Computed values

Within RPBE//rev-vdW-DF2, chd adsorbed on Mo(110) precovered with 2.3 acac per nm² (1.75 nm² cell, acac: acetylacetonate, chd: 1,3-cyclohexadiene) (remark: the same calculation in rev-vdW-DF2 missed its lab check on clean surfaces; the layer has a lower arrangement that the search missed) is found to have a surface binding energy of the adsorbate, Eb (negative if bound) of 0.89 eV.
Within LC-ωPBE-D3(BJ)/SMD//B3LYP-D4, the aqueous reaction of water with the SnO2 model cluster Sn(OH)3-OSn(OH)3 that breaks the Sn–O bond (6 further explicit waters, in pure water, hydrolysis) (remark: this method missed its lab check; a structure keeps a stray imaginary mode; includes the metal's uptake of water; the metal may hold too few waters; forms with a further bridge, which can be much lower, were left out) is found to have a G_rel of the reactant complex (RC) at 25 °C, with the infinitely separated reactants set to zero of -116.8 kJ mol⁻¹.
Within r2SCAN ΔSCF on HSE06 geometries, a Si atom (bonded to 1 P at 2.29 Å and 3 Si at 2.32 to 2.34 Å; bonded to the added P; 2.3 Å into the Si from the interface) at a Si dangling bond (backed by three Si, a model of the Pb1 centre) with P in place of the Si (charge 0; 0.9 Å into the Si from the interface) in a stack of Si4O5N2-covered Si(001) (remark: atoms' shifts narrowly missed their lab check; one small model of the interface; the frozen core made Si's shifts 12% too large in test molecules) is found to have a Si 2p XPS chemical shift from the mean binding energy inside the defect-free silicon of 0.03 eV.
Within HISS + transition-state theory with r2SCAN prefactors, oxygen vacancy in amorphous In–Ga–Zn–O (In:Ga:Zn = 2:1:1) (171-atom sample no. 2) (remark: a learned potential made the glass; not checked against measurements; corrected for the glass's own relaxation) is found to have an activation energy of the defect's diffusivity at charge +2, 100 to 400 °C of 1.27 eV and a log10 of the frequency factor D0 for diffusion in cm²/s, charge +2, 100–400 °C of 0.0.
Within r2SCAN meta-GGA, an O atom (bonded to 2 In and 2 Zn; 2.60 Å from the defect) at two interstitial H from a split H2 (charge 0; as one H on metal and a hydroxyl; the metals nearest to either H are Zn at 1.7 Å, In at 2.1 Å, In at 2.6 Å, In at 2.8 Å and In at 2.9 Å) in amorphous indium-zinc oxide (2:1 In:Zn) (remark: not checked against measurements; a learned potential made the glass; with the core hole its sign may differ) is found to have an initial-state ΔBE(O 1s) vs. the O mean in the defect-free film of 0.08 eV and an initial-state chemical shift of the O 1s XPS binding energy from the same atom's defect-free value of 0.23 eV.
Within ωB97X-D3(BJ), the transition state of the gas-phase ligand exchange Ni(CH2CHCH2)Cp + BCl3 → NiCpCl + BCl2CH2CHCH2 (singlet path, step 1 of 2) (remark: spin-contaminated) is found to have a B–C separation for the bond created by the reaction of 1.62 Å and a MBO of the B–C bond that forms in the reaction of 0.93.
Within r2SCAN meta-GGA, the F_{C}-Ti_{Si} associate in 4H-SiC (4H polytype, charge -1, on the C site with 4 Si at 1.89 Å and the Si site with 4 C at 1.89 to 1.90 Å) (remark: such values missed their lab check; the frozen core may make Si's shifts 10 to 20% too large) is found to have an initial-state Si 2p core-level binding energy shift relative to the pristine crystal for an atom 3.4 Å from the defect center (higher value of 2 inequivalent site types at that distance) of -0.41 eV.
Within r2SCAN on HSE06 geometries, the C_{O}-F_{O} associate in monoclinic ZrO2 [No. 14] (charge 0, spin 1/2, on the O site with 4 Zr at a mean 2.21 Å and the O site with 3 Zr at a mean 2.09 Å, about C1 symmetry, nucleus: Zr with 6 O at 2.07 to 2.33 Å and 1 C at 2.20 Å, 2.2 Å from the atom with the most spin) (remark: this charge is never the stable one; the isotropic part is numerically unsure by about 3 MHz; the isotropic part lacks core polarization; in a test radical the isotropic part was over 25% off the all-electron value) is found to have an isotropic hyperfine parameter a for zirconium-91 of -4.12 MHz.
the aqueous cleavage of the Si-O bond of SiH(OSiH3)2-OSiH3 (a cluster model of hydrogen silsesquioxane) by HF2⁻ (3 further explicit waters, etchant at 1 mol/L, associative path) was studied in ωB97M-V/C-PCM//B3LYP-D4 (remark: this method missed its lab check), where its product-complex free energy at 25 °C, referenced to the free reactants equals 17.2 kJ mol⁻¹.
Within LAK ΔSCF on r2SCAN geometries, an In atom (neighbours O at 2.15, 2.18, 2.24 and 2.25 Å; H at 1.74 Å; nearest metal In at 3.18 Å; 1.74 Å from the defect) at two interstitial H from a split H2 (charge 0; as one H on metal and a hydroxyl; the metals nearest to either H are In at 1.7 Å, In at 2.7 Å, In at 2.8 Å, In at 2.9 Å and In at 3.2 Å) in am-In2O3 (remark: not checked against measurements; a learned potential made the glass; includes a lasting rearrangement of the glass) is found to have a core-electron binding energy shift ΔCEBE of In 3d from the In mean in the defect-free film of 0.16 eV.
Within RPBE on r2SCAN geometries, Y_{Si} in Ti3SiC2 [No. 194] (remark: not checked against measurements) is found to have an Y impurity formation energy, referenced to bulk Y and bulk Si of 2.14 eV.
Within LAK ΔSCF on r2SCAN geometries, an O atom (neighbours Ga at 1.86 Å (which has 4 O), Ga at 1.87 Å (4 O), In at 2.10 Å (4 O); 2.46 Å from the defect) at interstitial H (charge -1; as H on metal; nearest metals Ga at 1.8 Å, In at 1.9 Å, Ga at 2.8 Å, Ga at 3.0 Å and Zn at 3.2 Å) in amorphous InGaZnO_x (In/Ga/Zn molar ratio 1/4/1) (remark: not checked against measurements; a learned potential made the glass; usually not the lowest form at this charge; without the cell's charged background, about 0.2 eV higher per unit of positive charge) is found to have a core-electron binding energy shift ΔCEBE of O 1s from the O mean in the defect-free film of -0.48 eV.
the reaction CH3OH* → CH3* + OH* on Ir(211) precovered with 9.1 CO per nm² (1.09 nm² cell) was studied in harmonic transition-state theory on rev-vdW-DF2 (remark: this method missed its lab check on clean surfaces' barriers; only an estimate, as no saddle converged), where its log10 of the forward rate constant in s⁻¹ at 200 °C equals -5.5, its log10 of the forward rate constant in s⁻¹ at 300 °C equals -2.5, its log10 of the forward rate constant in s⁻¹ at 400 °C equals -0.3, its lg(k_rev/s⁻¹) at 300 °C, site-normalised, unit coverages equals 1.5 and its log10 γ (reaction probability per gas-phase collision with the surface, no blocking by the layer, 300 °C) equals -14.0.
Ge diffusion along the symmetric tilt grain boundary of hcp Ru with boundary plane (10-11) and tilt axis [1-210] was studied in r2SCAN meta-GGA (remark: this method missed its lab check), where its Ge_Ru–V_Ru pair migration barrier along [1-210] equals 1.98 eV and its Ge_Ru–V_Ru pair migration barrier along [10-1-2] equals 2.68 eV.
Within LAK on r2SCAN geometries, an O atom (bonded to 1 Ga and 3 Zn; 2.96 Å from the defect) at an O vacancy (charge +2; the missing O was bonded to 1 Ga and 2 Zn; nearest metals Zn at 2.3 Å, Zn at 2.6 Å, Ga at 2.9 Å, Zn at 3.1 Å and Zn at 3.1 Å) in amorphous Ga-Zn oxide (Ga:Zn = 1:2) (remark: such values missed their lab check; a learned potential made the glass) is found to have a ¹⁷O quadrupole coupling constant (C_Q) of -1.63 MHz.
Within r2SCAN meta-GGA, a Ge vacancy near the interface of coherently strained Si0.5Ge0.5 on a Si(001) substrate (7.7 Å into the Si0.5Ge0.5 from interface 1, at a site bonded to 3 Ge + 1 Si) (remark: one site in one model; one charge is only metastable; a nearby site is lower; a lower state of another sort isn't counted; the same calculation in HSE06 missed its lab check) is found to have a thermodynamic charge transition level ε(+1/0) referenced to the Si0.5Ge0.5 valence band maximum of -0.41 eV.
hydrogen interstitial (H_i) in amorphous Sn-Zn oxide with Sn:Zn = 1:2 (154-atom sample no. 2) was studied in HISS (remark: a learned potential made the glass; not checked against measurements; corrected for the glass's own relaxation), where its level depth EC − ε(+1/-1) with each charge at its own most stable site (charge -1 limited to the hydride form) equals -0.46 eV and its CTL (+1/-1) depth from the CBM, most stable site at each charge equals -0.14 eV.
the TiN(100) surface with one Ti atom 4.2 Å below it replaced by Ga was studied in RPBE on rescaled rev-vdW-DF2 geometries (remark: the same calculation in rev-vdW-DF2 missed its lab check on pure metals), where its substitution energy of Ga for Ti (Ga referenced to gas-phase GaH3 minus 3/2 H2, Ti to solid Ti) equals 3.11 eV.
An O atom (bonded to 1 In and 2 Ga; 3.88 Å from the defect) (the lower in coupling of 2 such) at an O vacancy holding two H (charge +2; as one H on metal and a hydroxyl; the missing O was bonded to 2 Ga; nearest metals Ga at 1.8 Å, Ga at 2.0 Å, Ga at 2.7 Å, In at 3.3 Å and In at 3.5 Å) in amorphous indium-gallium oxide (1:2 In:Ga) was studied in r2SCAN meta-GGA (remark: such values missed their lab check; a learned potential made the glass), where its ¹⁷O quadrupole coupling constant (C_Q) equals 5.02 MHz and its electric field gradient asymmetry parameter equals 0.61.
Within RPBE//r2SCAN+rVV10, the reaction Ba* + 2 F* + CO(g) → Ba vacancy + BaF2(CO)(g) at a top Ba atom (originally bonded to 7 F) on BaF2(111) (1.48 nm² cell) (remark: not checked against measurements) is found to have a ΔE_rxn per atom removed (overall reaction) of 4.17 eV.
Within LC-ωPBE-D3(BJ)/SMD//B3LYP-D4, Zn–Te oxidation by Br2(aq) in ZnTe modeled as the Zn(OH)(H2O)2-TeH cluster (3 further explicit waters, etchant at 1 mol/L, multistep oxidation) (remark: this method missed its lab check; the metal has fewer neighbors than in many solids, so may react far more easily than its film; the metal may hold too few waters; ωB97M-V's barriers on metals are below measured ones) is found to have a ΔG‡(25 °C, largest rise from reactants or any earlier minimum) of 18.2 kJ mol⁻¹ and a log10 of the per-bond transition state theory rate in s⁻¹ at 25 °C in 1 M etchant of 9.6.
the aqueous cleavage of the Al-O bond of Al(OH)2(H2O)-OSi(OH)3 (a cluster model of a silicate of Al) by HF (3 further explicit waters, etchant at 1 mol/L, a path on which the metal first binds the new group) was studied in PBE0-D3(BJ)/SMD//B3LYP-D4 (remark: this method missed its lab check; includes the metal's uptake of water; the metal may hold too few waters; forms with a further bridge, which can be much lower, were left out), where its G_rel of the reactant complex (RC) at 25 °C, with the infinitely separated reactants set to zero equals -9.6 kJ mol⁻¹, its Gibbs energy change at 25 °C from the separated reactants to the first intermediate (bond uncleaved, metal bearing a new group other than water) equals -47.6 kJ mol⁻¹ and its Gibbs free energy of the second transition state (H transfer) relative to the separated reactants at 25 °C equals -23.1 kJ mol⁻¹.
Within ωB97M-V/SMD//B3LYP-D4, the transition state in the aqueous oxidation of the Ge-Si bond of GeH2(SiH3)-SiH3 (a cluster model of SiGe) by Br2 (3 further explicit waters, etchant at 1 mol/L, one-step oxidation; at this point: Ge-Br forms, Si-Br forms, Ge-Si breaks and Br-Br breaks) is found to have a WBI of the Ge–Si bond to the leaving group of 0.61, an IAO charge on the central Ge atom of 0.14 e, a charge of the departing Si atom in the intrinsic atomic orbital basis of 0.53 e and a forming-bond Ge–Br Wiberg index of 0.32.
t-HfO2:Ho (P42/nmc) with 18.8% Ho on the cation sublattice and 4.69% charge-compensating V_O on the O sublattice (stress-free, one quasi-random Hf26Ho6O61 cell) was studied in r2SCAN+rVV10 (remark: this method missed its lab check; the polar phase is strongly distorted; the tetragonal cell is distorted, and is tetragonal only on average; nearer to cubic than to tetragonal), where its ΔE relative to the polar Pca2_1 phase equals -52.5 meV per formula unit.